At the DFT (PBEsol) level, the (010) surface of La2RhGa [P21/m] (3.9 Å film) shows a density of states within about 0.2 eV of the Fermi energy of 0.950 states/eV per atom.